Computed values

* corundum-type In2O3 (R-3c): a learned potential, on slabs that it relaxed and DFT didn't mean surface energy of the equilibrium shape, from slabs that a learned potential relaxed and DFT didn't 1.62 J/m², share of the equilibrium shape on its main form of face, from slabs that a learned potential relaxed and DFT didn't 37 %, flatness of the equilibrium shape, from slabs that a learned potential relaxed and DFT didn't 1.05, elongation of the equilibrium shape, from slabs that a learned potential relaxed and DFT didn't 1, sphericity of the equilibrium shape, from slabs that a learned potential relaxed and DFT didn't 0.96
* ZrAs2O7 (P2_1): r2SCAN meta-GGA density 4.08 g/cm³, energy above competing phases 12 meV/atom, cohesive energy 5.13 eV/atom
* Rb3Sc2AlF12 (P-1): DD-r2SCANH with spin-orbit coupling computed band gap 12.76 eV
* LiMgPtAl (F-43m), (110) slab: r2SCAN meta-GGA surface energy 1.20 J/m2
* SrAl2Te4 (I422): r2SCAN meta-GGA energy of formation -1.00 eV/atom
* GeSi5 (Pbam): HSE06 hybrid DFT computed band gap 1.45 eV
* TmZrGe4 (Amm2), (113) slab: r2SCAN meta-GGA surface energy 1.24 J/m2
* Ni2V2O7 (P-3), (0001) slab, against: GaN: band alignment (HSE06, as a correction to r2SCAN+rVV10) barrier for electrons from GaN by HSE06 -4.14 eV, barrier for holes from GaN by HSE06 3.35 eV, limiting barrier from GaN by HSE06 -4.14 eV
* LiScTi2O6 (R3): r2SCAN meta-GGA shear modulus 80 GPa, Young's modulus 204 GPa
* Y2SiO4S (Pbcm): HSE06 hybrid DFT computed band gap 3.70 eV
* Th2Ge2SiTe (Ama2): r2SCAN meta-GGA resistivity times mean free path 64.0 10⁻¹⁶ Ω m², resistivity times mean free path, along the best axis 34.5 10⁻¹⁶ Ω m², resistivity times mean free path, along the worst axis 392.5 10⁻¹⁶ Ω m², spin polarisation of the current, negative for the minority spin 0.00 %
* CaAl3 (Pm-3m): r2SCAN meta-GGA shear modulus 61 GPa, Young's modulus 138 GPa
* Ca3Mg2RuO3 (P4/nmm): r2SCAN+rVV10 shear modulus 66 GPa, Young's modulus 163 GPa
* antiperovskite Ca3SnO (Pm-3m), substitutional fluorine on the oxygen site (FO): a hydrogen-like model (on r2SCAN's band mass) (remark: a hydrogen-like estimate) defect's deepest level by HSE06, from the nearer band edge 0.00 eV, F's donor level below the conduction-band bottom, by HSE06 0.00 eV
* GeBr2 (P-3m1): r2SCAN+D4 shear modulus 9 GPa, Young's modulus 23 GPa
* Ca2Pd3O8 (R-3m): r2SCAN meta-GGA net moment 0.00 μB/atom
* NH4Mo3S6·NH3 (Pm): r2SCAN+rVV10 volume 13.3 Å³/atom
* NiMnO2 (R-3m), neutral Ni vacancy, Ni-rich: r2SCAN+U defect formation energy 1.68 eV
* Bi2CuO4 (P4/ncc), ion: O, by: vacancy, directions: 3: a search for hops corrected in HSE06 (with a learned potential, which alone relaxed some or all structures) (remark: here with no correction for the supercell's size) migration barrier for O by vacancies in all three directions, by HSE06 0.66 eV
* Zr13Nb3N16 (P-6m2), neutral nitrogen vacancy (VN), N-rich: r2SCAN meta-GGA defect formation energy 2.34 eV
* Cu31AuO48 (R3): r2SCAN+U energy of formation -0.46 eV/atom
* LiBTeO5 (P-1): r2SCAN meta-GGA electronic permittivity by r2SCAN 3.50
* Na3Ga3Te2O12 (R-3c): HSE06 hybrid DFT computed least direct gap 3.90 eV
* CaMg3O4 (Cmmm): r2SCAN meta-GGA shear modulus 108 GPa, Young's modulus 262 GPa
* CsCdScSe3 (Cmcm): r2SCAN meta-GGA bulk modulus 27 GPa
* WRe (P2_1/m), no spin: r2SCAN meta-GGA density 20.00 g/cm³, cohesive energy 7.70 eV/atom, states at Fermi level 0.558 per eV per atom
* Ru7RhPt2 (R3m): r2SCAN meta-GGA energy of formation -0.01 eV/atom
* Cd3SiO5 (P4/nmm): r2SCAN meta-GGA density 6.35 g/cm³, energy above competing phases 1 meV/atom, cohesive energy 4.34 eV/atom
* NdThB2CN3 (R32): r2SCAN meta-GGA density 7.33 g/cm³, energy above competing phases 72 meV/atom
* PbCu16Zn7Ge7SiS32 (P1): r2SCANh volume 18.9 Å³/atom
* LiSi2BO6 (C2), (20-1) slab: r2SCAN meta-GGA surface energy 0.88 J/m2
* monoclinic CeNbO4: r2SCAN meta-GGA bulk modulus 117 GPa